At the ωB97X-D3(BJ) level, the gas-phase oxidative addition Ru(CH3)Cp(CO) + H2O → RuH(CH3)Cp(OH)(CO) (remark: the path may end in a higher isomer of the product) shows a partial charge on the product's ruthenium atom (Hirshfeld scheme) of 0.43 e.